Simulation summary

We ran r²SCAN on Dy2FeCo3 (R-3m) and found that its calculated density is 9.99 g cm⁻³, its E_compound − E_competing phases is 36 meV/atom and its DOS at EF is 0.53 per eV per atom.
When ZnGdGe (P6_3/mmc) is calculated with r²SCAN, the calculated density is 7.93 g cm⁻³, the E_compound − E_competing phases is -69 meV/atom, the crystal binding energy relative to isolated atoms is 3.86 eV/atom and the DOS at EF is 0.16 per eV per atom.
When Ru2SrO8 (R-3) is calculated with r²SCAN, the calculated density is 3.97 g cm⁻³, the E_compound − E_competing phases is 84 meV/atom, the crystal binding energy relative to isolated atoms is 4.66 eV/atom and the DOS at EF is 0.57 per eV per atom.
When Sn2Te3 (P-3m1) is calculated with rev-vdW-DF2, the calculated density is 6.45 g cm⁻³, the E_compound − E_competing phases is 31 meV/atom and the DOS at EF is 0.41 per eV per atom.